Simulation summary

bare (100) face of TiN vs. amorphous SiO2 with 4.1 OH per nm², initial uptake of tricarbonyl(trimethylenemethane)ruthenium after the inhibitor 3-hexyne (100 Pa; a layer with a one-molecule gap in each cell wherever it stays), precursor supplied at 10 Pa; transition-state theory on rev-vdW-DF2//r2SCAN+rVV10 (no better than guessing on published processes) (remark: this method missed its lab check on sticking probabilities; first steps on ideal surfaces, not a film's selectivity; one patch of a glass that a learned potential made; the limits are for a further step that takes 1 s or no time; the reference surface relaxed to a lower form; the slab has a lower form; this approach missed its lab check on selectivity); lower limit of log10 of the uptake rate on TiN(100) over that on SiO2 (150 °C) 2.6; lower limit of log10 of the uptake rate on TiN(100) over that on SiO2 (250 °C) -0.4; upper limit of log10 of the uptake rate on TiN(100) over that on SiO2 (150 °C) 7.3; upper limit of log10 of the uptake rate on TiN(100) over that on SiO2 (250 °C) 7.9